Computed values

formula  symmetry  case  theory  remark  A_iso(⁶⁹Ga) [MHz]  anisotropic part (A∥ − a_iso)/2 of the ⁶⁹Ga hyperfine interaction [MHz]
wurtzite GaN  P63mc  In on Ga's site next to Mn on Ga's site, charge -1, spin 5/2, about Cs symmetry, nucleus: Ga with 4 N at 1.91 to 1.96 Å, 3.23 Å from the atom with the most spin, mean of 2 alike  PBEsol on HSE06 geometries  the isotropic part lacks core polarization  12.2  0.66